Simulation summary

We ran RPBE on Ru-for-Ni substitution at the (110) twin boundary of MnP-structure NiSi (boundary loaded with 1.47 solute atoms per nm²) (remark: not checked against measurements) and found that its segregation energy from the same sort of site in bulk NiSi (negative if bound) (most stable site) is -0.10 eV.